Simulation summary

DD-r2SCANH run on Cu2MgSiSe4 [Pmn2_1] finished: computed energy gap = 2.18 eV
PBEsol run on Co2Ta2Hf3 [C2/m], at 8 GPa finished: V/N = 16.2 Å^3/atom